BaSr2CrF8 (P-1); r2SCAN+U; elastic modulus c11: 82.6 GPa; elastic modulus c12: 32.7 GPa; elastic modulus c13: 32.6 GPa; elastic modulus c22: 85.3 GPa; elastic modulus c23: 34.3 GPa; elastic modulus c33: 82.4 GPa